First-principles data

chalcopyrite CdGeP2 (I-42d) by GW (G0W0@r2SCAN) => calculated electronic band gap 1.65 eV; vs measured: band gap 1.72 eV (chalcopyrite)
RhMg<sub>2</sub>CaBa (P4/mmm) by r2SCAN meta-GGA => mean Bader effective charge Q<sub>B</sub> of Ba 0.92 e, mean Bader effective charge Q<sub>B</sub> of Ca 1.14 e, mean Bader effective charge Q<sub>B</sub> of Mg 0.99 e, mean Bader effective charge Q<sub>B</sub> of Rh -4.03 e